When BaCo2Ge in P6_3/mmc is calculated with DFT (LDA), the density of states within about 0.2 eV of the Fermi level is 1.258 states/eV per atom, the spin polarisation near the Fermi level is -51.41 % and the largest spin moment on one atom is 0.636 μB. When Ga2AlNSb2 in P3m1 is calculated with DFT-r2SCAN, the density of states within about 0.4 eV of the Fermi level is 0.192 states/eV per atom. We ran PET-OMAD-S (machine-learned potential) on La3Zr3Pd8 in R3 and found that its bulk modulus is 94 GPa. When Ba2Co3Sb2O2 in I4/mmm is calculated with PET-OMat-S (machine-learned potential) (remark: doubtful: it relaxed to a cell whose proportions differ from the given one's by over 8%), the shear modulus (Hill average) is 37.53 GPa, the Young's modulus (Hill average) is 94.95 GPa, the elastic constant C11 is 112.2 GPa, the elastic constant C12 is 49.14 GPa, the elastic constant C13 is 48.92 GPa and the elastic constant C33 is 90.88 GPa. When TaNbCo4 in P-3m1 (P-3m1 order with 38% unlike pairs) is calculated with HSE12s (remark: doubtful: it includes the strain energy of another functional's geometry), the energy relative to the P63mc order is 7.081 meV/atom. We ran MS-PBEl on TiRu3 in Pm-3m and found that its volume is 14 Å³ per atom. When MoP2 in Cmc21 is calculated with optB88-vdW (remark: doubtful: it includes the strain energy of another functional's geometry), the energy relative to the C2/m structure is -38.70 meV/atom. When Ni2CuSn in Ama2 (at 4 GPa) is calculated with DFT-r2SCAN, the density of states within about 0.2 eV of the Fermi level is 0.547 states/eV per atom.